First-principles data

r²SCAN + a Boltzmann size-effect model run on HfAu3 (Pmmn), (101) top surface, current along [010], single crystal with fully diffuse surfaces, with the a axis shorter than b (remark: not checked against measurements; its bulk resistivity comes from a calculation that missed its lab check) finished: resistivity of a 5 nm wide square wire at 295 K = 30.2 μΩ cm, resistivity of a 10 nm wide square wire at 295 K = 22.3 μΩ cm, resistivity of a 20 nm wide square wire at 295 K = 18.3 μΩ cm
RPBE + a Boltzmann size-effect model run on ScPtGa (No. 62), single-crystalline, specularity parameter p = 0, average over crystal orientations (remark: not checked against measurements; its bulk resistivity comes from a calculation that missed its lab check) finished: resistivity of a 5 nm wide square wire at 295 K = 66.2 μΩ cm, resistivity of a 10 nm wide square wire at 295 K = 49.1 μΩ cm, resistivity of a 20 nm wide square wire at 295 K = 40.8 μΩ cm, resistivity of a 50 nm wide square wire at 295 K = 36.0 μΩ cm
r²SCAN + a Boltzmann size-effect model run on MoB (I41/amd), (001) top surface, current along [100], single crystal with fully diffuse surfaces (remark: not checked against measurements; its bulk resistivity comes from a calculation that missed its lab check) finished: resistivity of a 5 nm wide square wire at 295 K = 30.1 μΩ cm, resistivity of a 10 nm wide square wire at 295 K = 20.9 μΩ cm, resistivity of a 20 nm wide square wire at 295 K = 16.2 μΩ cm
r²SCAN + a Boltzmann size-effect model run on LuCu2 (Imma), (100) top surface, current along [010], single crystal with fully diffuse surfaces (remark: not checked against measurements; its bulk resistivity comes from a calculation that missed its lab check) finished: resistivity of a 5 nm wide square wire at 295 K = 37.2 μΩ cm, resistivity of a 10 nm wide square wire at 295 K = 29.5 μΩ cm, resistivity of a 20 nm wide square wire at 295 K = 25.3 μΩ cm